{"compound": "a free-standing (110) film of 10 cation layers cut from rock salt (Fm-3m) ZnO", "system": "2×2 cell, with 3 H2O taken up on each face per 51 Å² cell", "method": "r2SCAN on r2SCAN+rVV10 geometries", "remark": "not checked against measurements", "excess energy over bulk wurtzite (space group P63mc) and isolated H₂O at 0 K [meV per cation]": 202.5, "ΔE of the parent bulk phase versus wurtzite (P63mc) [meV per cation]": 203.3}